Calculations on KSrAsO₄ [#19] with r2SCAN yield a first-neighbor distance r(As–O) of 1.69 Å, a first-neighbor distance r(Sr–O) of 2.50 Å and a first-neighbor distance r(K–O) of 2.58 Å.
With r2SCAN, we obtain for Fe₅Ge₃ [#63] a first-neighbor distance r(Fe–Ge) of 2.38 Å and a Fe–Fe nearest-neighbor distance of 2.40 Å.
Calculations on Cs₂Ga₂As₂O [#12] with r²SCAN+rVV10 yield a first-neighbor distance r(Ga–O) of 1.87 Å, a first-neighbor distance r(Ga–As) of 2.51 Å and a first-neighbor distance r(Cs–O) of 3.21 Å.
With r2SCAN, we obtain for TiFe4Ir [F-43m] a Fe–Fe nearest-neighbor distance of 2.38 Å, a first-neighbor distance r(Fe–Ir) of 2.80 Å and a first-neighbor distance r(Ti–Fe) of 2.80 Å.